DFT results

With HSE06 hybrid DFT, we obtain for Sn_{Si} in β-trisilicon tetranitride (space group P6_3/m, no. 176) (charge -1, spin 1/2, about Cs symmetry, nucleus: N with 3 Si at 1.74 to 1.77 Å, 3.03 Å from the atom with the most spin) (remark: this charge is never the stable one) a principal component of A(¹⁴N) with the smallest absolute value of 2.48 MHz, an intermediate-magnitude principal value of the ¹⁴N hyperfine tensor of 2.50 MHz, a principal ¹⁴N hyperfine coupling constant of largest magnitude of 5.97 MHz and a core contribution to A_iso(¹⁴N) of -0.93 MHz.